Calculated properties

r²SCAN+rVV10 run on LiO3 [Imm2], (100) surface plane, 4.1 Å thick film finished: specific surface energy = 0.53 J/m²
MACE-MPA-0 (machine-learned potential) run on Sr2Rh3Sb4 [Fmmm] finished: volume = 24.9 A^3/atom
HSE06 run on FePt2, (10-10)-oriented film, approx. thickness 15 Å, Os instead of the outermost Fe (remark: doubtful) finished: work function = 4.93 eV
HSE06 run on B5P2AsSb2 [C2] (remark: doubtful: it includes the strain energy of another functional's geometry) finished: formation energy from the elements = -0.04 eV/atom
TASK run on Sc4PAsBi2 [Imma] finished: calculated VBM–CBM gap = 0.00 eV
PET-MAD-S 1.6+D3(BJ) (machine-learned potential) run on Fr2ScAgCl6 [Fm-3m] (remark: without LO-TO splitting) finished: highest optical phonon frequency at Γ = 283 cm⁻¹
HSE06 run on Zr3TiIn3Se8 [R-3m], neutral Zr-site vacancy, 30-site supercell finished: near-Fermi-level density of states (DOS, window half-width ≈ 0.4 eV) = 0.256 states/eV per atom
PBEsol run on PaCl4 [I4_1/amd], (001) surface plane, 11.2 Å thick film finished: largest atomic spin magnetic moment = 0.981 μ_B
MS0 run on Ba3ZrRu2O9 [P6_3/mmc], Cr on the Ru site, substitution level 1/4 finished: near-Fermi-level density of states (DOS, window half-width ≈ 0.4 eV) = 0.403 states/eV per atom, spin polarisation near the Fermi level = 3.92 %, net spin magnetisation per cell = 2.183 μ_B, largest atomic spin magnetic moment = 2.461 μ_B
PBEsol run on Sc2Ta3C4 [C2/m] (remark: without LO-TO splitting) finished: highest optical phonon frequency at Γ = 708 cm⁻¹
HSE06 run on Y3PdZn3Si2 [P-62m], (10-10) surface, 11.7 Å film finished: near-Fermi-level density of states (DOS, window half-width ≈ 0.2 eV) = 0.345 states/eV per atom
r2SCAN run on BiNbO4 [P-1], Be substituting for Bi (6-fold site), 1 in 4 (remark: doubtful) finished: net spin magnetisation per cell = 1 μ_B, largest atomic spin magnetic moment = 0.186 μ_B
HSE06 run on Hf5Sb3 [Fmmm], neutral Sb antisite on the Hf site (4-fold site), 32-site supercell finished: near-Fermi-level density of states (DOS, window half-width ≈ 0.4 eV) = 0.337 states/eV per atom
LDA run on Pt7Ag4 [C2/m], (100) surface plane, 8.9 Å thick film finished: work function = 4.97 eV
PBEsol run on Mg2Pt [I4/mcm], (101) surface plane, 14.7 Å thick film (remark: doubtful) finished: near-Fermi-level density of states (DOS, window half-width ≈ 0.2 eV) = 0.374 states/eV per atom
MACE-MPA-0 (machine-learned potential) run on Zr6CN2 [P-31m] (remark: doubtful: the cell is unstable against strain in DFT) finished: bulk modulus B = 131 GPa
PBEsol run on LaNb2O6 [C2/m] (remark: without LO-TO splitting) finished: highest optical phonon frequency at Γ = 770 cm⁻¹
PET-OMat-S (machine-learned potential) run on Ga5BN6 [P-62m] (remark: doubtful: it includes the strain energy of another functional's geometry) finished: formation energy from the elements = -0.24 eV/atom
HSE06 run on In3SeF7, neutral F-site vacancy (site 1 of 3) in a sheet, 33-site supercell (remark: doubtful) finished: E_vac − E_CBM = 4.12 eV
HSE06 run on AgTl3Te2 [P2_1/c], Hg on the Tl site (12-fold site), substitution level 1/12 (remark: doubtful: it includes the strain energy of another functional's geometry) finished: substitution energy = 1.13 eV
r²SCAN+SOC run on NbPt6In [P4/mmm], W on the Nb site, substitution level 1/4 (remark: doubtful: it includes the strain energy of another functional's geometry) finished: substitution energy = 2.28 eV
PBEsol+D3 run on InSbSeTe2, neutral Se-site vacancy in a sheet, 35-site supercell (remark: doubtful) finished: E_vac − E_CBM = 4.46 eV
LDA run on Ag7In2Ga2Sn [Cmmm], Cd substituting for Ag (next to 8 Ag and 4 Sn), 1 in 14 (remark: doubtful: it includes the strain energy of another functional's geometry) finished: substitution energy = 0.09 eV
r2SCAN run on GaAl5As4Sb2 [P3m1], Pb on the Al site (site 2 of 5), substitution level 1/20 (remark: doubtful: the moment doesn't fit the electron count, so bands are partly filled on this k-mesh) finished: net spin magnetisation per cell = 0.556 μ_B, largest atomic spin magnetic moment = 0.065 μ_B